Calculated properties

Task: estimate the optB88-vdW//r²SCAN+rVV10 result for the reaction [C4H9S]* + RuCpEt(CO)2 → Et* + [C4H9S]Ru(C5H5)(CO)2 (RuCpEt(CO)2 = dicarbonyl(cyclopentadienyl)(ethyl)ruthenium) at a full inhibitor layer of butanethiol (bound by BuSH → C4H9S* + ½ H2; 6.1 per nm²) on clean (111) surface of copper (1.48 nm² cell) (remark: not checked against measurements; a surface atom is drawn up, over an unknown barrier; an inhibitor lifts off the surface, over an unknown barrier; from a constrained structure, not a true saddle).
Answer: apparent activation energy relative to the separated reactants 4.04 eV and barrier height measured from the adsorbed state 4.58 eV